Calculated properties

vdW-DF3-opt2 predicts that the (010) surface of Ga2Al3As5 in Cm (4.0 Å film) has a calculated smallest direct gap of 1.919 eV.
AM05 gives trigonal CuYSe<sub>2</sub>(11-20) in P3m1 (slab thickness = 8.1 Å) a calculated smallest direct gap of 1.692 eV.
DFT-LDA predicts that tetragonal Al<sub>2</sub>BaTe<sub>4</sub>(100) in P4/nbm (slab thickness = 12.7 Å) has a calculated smallest direct gap of 1.820 eV.
HISS+SOC gives triclinic Pb<sub>2</sub>Mg<sub>2</sub>Se<sub>3</sub>Te(010) in P1 (slab thickness = 4.2 Å) a calculated smallest direct gap of 2.569 eV.
HISS+SOC gives monoclinic Zn<sub>3</sub>Mg<sub>2</sub>S<sub>4</sub>Se(010) in Cm (slab thickness = 5.9 Å) a calculated smallest direct gap of 4.110 eV.
HSE06 hybrid DFT predicts that the (001) surface of IrBiO4 in P21/c (3.7 Å film) has a calculated smallest direct gap of 1.814 eV.
Experiment gives bulk GaAgP2Se6 (α, orthorhombic, Pbca) a band gap of 2.6 eV. HSE12 gives a two-dimensional (2D) nanosheet of trigonal GaAgP<sub>2</sub>Se<sub>6</sub> in P-31c (number of layers: 1) a calculated smallest direct gap of 2.326 eV.
HSE06+D3 gives a two-dimensional (2D) nanosheet of monoclinic Mo<sub>2</sub>WSSe<sub>5</sub> in Cm (N = 2 layers) a calculated smallest direct gap of 1.855 eV.
Measurements on bulk InP (zincblende, F-43m) find a band gap of 1.42 eV (direct). HSE12s predicts that the (110) facet of InP (indium(III) phosphide) (slab thickness = 18.7 Å) has a calculated smallest direct gap of 1.693 eV.
r2SCAN meta-GGA predicts that orthorhombic SiSn(100) in Pnnm (slab thickness 12.0 Å, H-passivated) has a calculated smallest direct gap of 1.380 eV.
HSE06 hybrid DFT predicts that the (101) facet of tetragonal CsHS (cesium hydrogen sulfide) in I4/m (slab thickness = 6.0 Å) has a calculated smallest direct gap of 4.099 eV.
HSE12s gives a (11-20)-oriented surface of rubidium potassium arsenide Rb2KAs in P6_3/mmc (thickness t = 14.6 Å) a calculated smallest direct gap of 0.211 eV.
HSE06 hybrid DFT predicts that the (010) facet of monoclinic BaV<sub>2</sub>O<sub>6</sub> (barium metavanadate) in P2<sub>1</sub>/c (slab thickness = 7.9 Å) has a calculated smallest direct gap of 4.001 eV.
HSE06 hybrid DFT gives hexagonal TlBaSb(10-10) in P6<sub>3</sub>mc (slab thickness = 4.2 Å) a calculated smallest direct gap of 1.088 eV.
Measurements on bulk BaMoO4 (scheelite, I41/a) find an optical gap of 4.5 eV (powder, ball-milled 5 h at 500 rpm, crystallite size 24 nm, UV-Vis absorption). r2SCAN meta-GGA gives the (001) surface of scheelite-type BaMoO4 in I41/a (6.3 Å film) a calculated smallest direct gap of 4.433 eV.
DFT (PBEsol) predicts that the (010) facet of monoclinic ScO<sub>2</sub> (scandium dioxide) in C2/m (slab thickness = 5.0 Å) has a calculated smallest direct gap of 2.422 eV.
HISS predicts that the (100) surface of K5H4F in Immm (3.9 Å film) has a calculated smallest direct gap of 3.968 eV.
N12-SX predicts that cubic ScNaCs<sub>2</sub>H<sub>6</sub> in Fm-3m has a calculated smallest direct gap of 4.275 eV.
HSEsol+SOC predicts that a (001)-oriented film of BiCuO<sub>3</sub> (thickness ≈ 13 Å, indices referred to the ordered cell) has a calculated smallest direct gap of 1.863 eV.
When SnS (orthorhombic, Pnma) is measured, the smallest direct gap is 1.3 eV (approximate). HSE06 hybrid DFT predicts that orthorhombic SnS (tin(II) sulfide) in P2<sub>1</sub>2<sub>1</sub>2<sub>1</sub> has a calculated smallest direct gap of 1.954 eV.
DFT (PBEsol) gives rhombohedral InZnAsTe(11-20) in R3m (slab thickness = 8.6 Å) a calculated smallest direct gap of 1.077 eV.
DFT (PBEsol) gives the (11-20) surface of BeCd4SSe4 in R3m (6.2 Å film) a calculated smallest direct gap of 1.704 eV.
HSE06 hybrid DFT gives trigonal Pb<sub>6</sub>Se<sub>5</sub>Te(10-10) in P-3m1 (slab thickness = 11.3 Å) a calculated smallest direct gap of 1.231 eV.
HSE06 hybrid DFT gives the (010) surface of Sc2AlNbO7 in Cm (13.3 Å film) a calculated smallest direct gap of 5.440 eV.